DFT results

Compound; Space group; Functional; E_form [eV per atom]
orthorhombic Bi3Ba6O; Cmc21, orthorhombic; DFT (PBEsol); -1.21
triclinic MoSb14O24; P1, triclinic; r2SCANh; -1.40